optB88-vdW//rev-vdW-DF2 run on an adlayer of atomic C on Al-terminated D023-ZrAl3(110), 1.47 nm² cell (remark: not checked against measurements; the surface itself rearranges; at best metastable in rev-vdW-DF2) finished: average formation energy per adsorbate with respect to CH₄ and H₂ gases, 10.2 adsorbates/nm² = 1.68 eV
rev-vdW-DF2 run on adlayer of atomic Al on Al/Cu-terminated θ-CuAl2(101), periodic surface cell of 1.41 square nanometres (remark: not checked against measurements) finished: average formation energy per adsorbate at a coverage of 0.7 nm⁻², relative to bulk Al = 0.02 eV, average formation energy per adsorbate at a coverage of 2.1 nm⁻², relative to bulk Al = -0.08 eV, average formation energy per adsorbate at a coverage of 4.3 nm⁻², relative to bulk Al = -0.11 eV, average formation energy per adsorbate at a coverage of 12.8 nm⁻², relative to bulk Al = -0.08 eV, average formation energy per adsorbate at a coverage of 14.9 nm⁻², relative to bulk Al = -0.04 eV
r²SCAN+rVV10//rev-vdW-DF2 run on an adlayer of atomic O on Ir(100), 1.19 nm² cell finished: adsorbate formation energy averaged over the layer, 14.3 nm⁻², with the chemical potential set by O₂(g) = -1.60 eV, adsorbate formation energy averaged over the layer, 15.9 nm⁻², with the chemical potential set by O₂(g) = -1.30 eV
RPBE//rev-vdW-DF2 run on an adlayer of atomic O on Rh(100), 1.16 nm² cell finished: adsorbate formation energy averaged over the layer, 0.9 nm⁻², with the chemical potential set by O₂(g) = -1.68 eV, adsorbate formation energy averaged over the layer, 2.6 nm⁻², with the chemical potential set by O₂(g) = -1.69 eV